DFT results

Calculations on (tert-butyl)(dimethylamino)dimethylsilane adsorbed on amorphous Al2O3 with 7.2 OH per nm² (1.11 nm² cell) with transition-state theory on ωB97M-V//r2SCAN+rVV10 (remark: not checked against measurements; one patch of a glass that a learned potential made; the slab has a lower form) yield an Arrhenius activation energy E_a,des for desorption of the intact molecule, T = 250 °C of 1.00 eV, a log10 k_des (k_des in s⁻¹) for desorption of the intact molecule at 150 °C of 7.2, a log10 k_des (k_des in s⁻¹) for desorption of the intact molecule at 250 °C of 9.5, a log10 k_des (k_des in s⁻¹) for desorption of the intact molecule at 350 °C of 11.0 and a log10 k_des (k_des in s⁻¹) for desorption of the intact molecule at 450 °C of 12.1. Calculations on (1-ethyl-1,4-cyclohexadiene)(ethylbenzene)ruthenium adsorbed on a full inhibitor layer of trimethoxy(propyl)silane (bound by Si(nPr)(OMe)3 + H* → SiC5H13O2* + CH4O; 2.8 per nm²), less one molecule per cell, on amorphous SiO2 with 4.1 OH per nm² (1.45 nm² cell) with transition-state theory on HSE06-D3(BJ)//r2SCAN+rVV10 (remark: not checked against measurements; one patch of a glass that a learned potential made; the slab has a lower form; with estimated vibrations) yield an Arrhenius activation energy E_a,des for desorption of the intact molecule, T = 250 °C of 0.91 eV, a log10 k_des (k_des in s⁻¹) for desorption of the intact molecule at 150 °C of 8.3, a log10 k_des (k_des in s⁻¹) for desorption of the intact molecule at 250 °C of 10.3 and a log10 k_des (k_des in s⁻¹) for desorption of the intact molecule at 350 °C of 11.7. With transition-state theory on HSE06-D3(BJ)//r2SCAN+rVV10, we obtain for RuO4 adsorbed on a full inhibitor layer of pivalic acid (bound by tBuCOOH + NH2* → C5H9O2* + NH3; 3.4 per nm²), less one molecule per cell, on amorphous Si3N4 with 4.3 NH2 and 4.3 NH per nm² (1.16 nm² cell) (remark: not checked against measurements; one patch of a glass that a learned potential made; the slab has a lower form; with estimated vibrations) an Arrhenius activation energy E_a,des for desorption of the intact molecule, T = 250 °C of 0.57 eV, a log10 k_des (k_des in s⁻¹) for desorption of the intact molecule at 150 °C of 8.6, a log10 k_des (k_des in s⁻¹) for desorption of the intact molecule at 250 °C of 9.9 and a log10 k_des (k_des in s⁻¹) for desorption of the intact molecule at 350 °C of 10.8. Calculations on SnCl4 adsorbed on a-HfO2 slab with 6.7 surface OH per nm² (1.19 nm² supercell) with transition-state theory on ωB97M-V//r2SCAN+rVV10 (remark: not checked against measurements; one patch of a glass that a learned potential made) yield an Arrhenius activation energy E_a,des for desorption of the intact molecule, T = 250 °C of 2.06 eV, a log10 k_des (k_des in s⁻¹) for desorption of the intact molecule at 150 °C of -6.7, a log10 k_des (k_des in s⁻¹) for desorption of the intact molecule at 250 °C of -1.9, a log10 k_des (k_des in s⁻¹) for desorption of the intact molecule at 350 °C of 1.2 and a log10 k_des (k_des in s⁻¹) for desorption of the intact molecule at 450 °C of 3.5. Calculations on MoOCl4 adsorbed on a full inhibitor layer of acetylacetone (enol) (bound by Hacac → C5H7O2* + ½ H2; 2.7 per nm²) on W (110), bare (1.48 nm² supercell) with transition-state theory on r2SCAN+rVV10 (remark: not checked against measurements; each molecule is taken to wait as the bound ion; the adsorbed precursor is ionized, so this holds only at about one per cell; with estimated vibrations) yield an Arrhenius activation energy E_a,des for desorption of the intact molecule, T = 400 °C of 1.67 eV, a lg(A/s⁻¹) for desorption of the undissociated molecule, T = 400 °C of 16.6, a log10 k_des (k_des in s⁻¹) for desorption of the intact molecule at 250 °C of 0.5, a log10 k_des (k_des in s⁻¹) for desorption of the intact molecule at 400 °C of 4.1 and a log10 k_des (k_des in s⁻¹) for desorption of the intact molecule at 550 °C of 6.4. With transition-state theory on r2SCAN+rVV10, we obtain for RuO4 adsorbed on a full inhibitor layer of benzaldehyde (bound by benzaldehyde → C7H5O* + ½ H2; 2.5 per nm²), less one molecule per cell, on Ru (0001), bare (1.57 nm² supercell) (remark: not checked against measurements; the adsorbed precursor has a lower state, perhaps behind a barrier; with estimated vibrations) an Arrhenius activation energy E_a,des for desorption of the intact molecule, T = 250 °C of 4.49 eV, a lg(A/s⁻¹) for desorption of the undissociated molecule, T = 250 °C of 17.7, a log10 k_des (k_des in s⁻¹) for desorption of the intact molecule at 150 °C of -35.8, a log10 k_des (k_des in s⁻¹) for desorption of the intact molecule at 250 °C of -25.6 and a log10 k_des (k_des in s⁻¹) for desorption of the intact molecule at 350 °C of -18.6. Calculations on MoCl5 adsorbed on a full inhibitor layer of HCOOH (bound by HCOOH → CHO2* + ½ H2; 7.2 per nm²), less one molecule per cell, on Mo (110), bare (1.54 nm² supercell) with transition-state theory on r2SCAN+rVV10 (remark: not checked against measurements; with estimated vibrations) yield an Arrhenius activation energy E_a,des for desorption of the intact molecule, T = 400 °C of 2.65 eV, a lg(A/s⁻¹) for desorption of the undissociated molecule, T = 400 °C of 18.1, a log10 k_des (k_des in s⁻¹) for desorption of the intact molecule at 250 °C of -7.5, a log10 k_des (k_des in s⁻¹) for desorption of the intact molecule at 400 °C of -1.8 and a log10 k_des (k_des in s⁻¹) for desorption of the intact molecule at 550 °C of 1.8. Calculations on tetrakis(dimethylamido)zirconium adsorbed on TiN(111) covered by a complete O layer continuing the N sublattice, with H on one third of the O atoms (0.93 nm² supercell) with transition-state theory on r2SCAN+rVV10 (remark: not checked against measurements; a lower, reacted state exists) yield an Arrhenius activation energy E_a,des for desorption of the intact molecule, T = 250 °C of 0.57 eV, a lg(A/s⁻¹) for desorption of the undissociated molecule, T = 250 °C of 18.4, a log10 k_des (k_des in s⁻¹) for desorption of the intact molecule at 150 °C of 11.6 and a log10 k_des (k_des in s⁻¹) for desorption of the intact molecule at 250 °C of 12.9. Calculations on acetic acid adsorbed on Co (0001), bare (0.84 nm² supercell) with transition-state theory on r2SCAN+rVV10 yield an Arrhenius activation energy E_a,des for desorption of the intact molecule, T = 250 °C of 0.79 eV, a lg(A/s⁻¹) for desorption of the undissociated molecule, T = 250 °C of 16.5, a log10 k_des (k_des in s⁻¹) for desorption of the intact molecule at 150 °C of 7.0, a log10 k_des (k_des in s⁻¹) for desorption of the intact molecule at 250 °C of 8.9, a log10 k_des (k_des in s⁻¹) for desorption of the intact molecule at 350 °C of 10.1 and a log10 k_des (k_des in s⁻¹) for desorption of the intact molecule at 450 °C of 10.9. With transition-state theory on HSE06-D3(BJ)//r2SCAN+rVV10, we obtain for HfCl4 adsorbed on a full inhibitor layer of aniline (bound by aniline + OH* → C6H6N* + H2O; 4.3 per nm²) on a-InGaZnO4 slab with 6.9 surface OH per nm² (1.16 nm² supercell) (remark: not checked against measurements; one patch of a glass that a learned potential made; the slab has a lower form; with estimated vibrations) an Arrhenius activation energy E_a,des for desorption of the intact molecule, T = 250 °C of 0.56 eV, a log10 k_des (k_des in s⁻¹) for desorption of the intact molecule at 150 °C of 9.8, a log10 k_des (k_des in s⁻¹) for desorption of the intact molecule at 250 °C of 11.1 and a log10 k_des (k_des in s⁻¹) for desorption of the intact molecule at 350 °C of 12.0. With transition-state theory on HSE06-D3(BJ)//r2SCAN+rVV10, we obtain for BCl3 adsorbed on amorphous Si2N2O with 1.7 NH2, 3.4 OH and 3.4 NH per nm² (1.18 nm² cell) (remark: not checked against measurements; includes a surface proton's move; one patch of a glass that a learned potential made; the slab has a lower form) an Arrhenius activation energy E_a,des for desorption of the intact molecule, T = 250 °C of 1.57 eV, a log10 k_des (k_des in s⁻¹) for desorption of the intact molecule at 150 °C of -0.9, a log10 k_des (k_des in s⁻¹) for desorption of the intact molecule at 250 °C of 2.7, a log10 k_des (k_des in s⁻¹) for desorption of the intact molecule at 350 °C of 5.1 and a log10 k_des (k_des in s⁻¹) for desorption of the intact molecule at 450 °C of 6.9. Calculations on butanethiol adsorbed on Cu (100), bare (1.01 nm² supercell) with transition-state theory on rev-vdW-DF2//r2SCAN+rVV10 (remark: this method missed its lab check on desorption) yield an Arrhenius activation energy E_a,des for desorption of the intact molecule, T = 250 °C of 0.92 eV, a log10 k_des (k_des in s⁻¹) for desorption of the intact molecule at 150 °C of 6.3, a log10 k_des (k_des in s⁻¹) for desorption of the intact molecule at 250 °C of 8.4, a log10 k_des (k_des in s⁻¹) for desorption of the intact molecule at 350 °C of 9.8 and a log10 k_des (k_des in s⁻¹) for desorption of the intact molecule at 450 °C of 10.8. With transition-state theory on HSE06-D3(BJ)//r2SCAN+rVV10, we obtain for bis(dimethylamino)dimethylsilane adsorbed on a-Ta2O5 slab with 4.7 surface OH per nm² (1.27 nm² supercell) (remark: not checked against measurements; one patch of a glass that a learned potential made; the slab has a lower form) an Arrhenius activation energy E_a,des for desorption of the intact molecule, T = 250 °C of 1.42 eV, a log10 k_des (k_des in s⁻¹) for desorption of the intact molecule at 150 °C of 3.4, a log10 k_des (k_des in s⁻¹) for desorption of the intact molecule at 250 °C of 6.6, a log10 k_des (k_des in s⁻¹) for desorption of the intact molecule at 350 °C of 8.8 and a log10 k_des (k_des in s⁻¹) for desorption of the intact molecule at 450 °C of 10.4.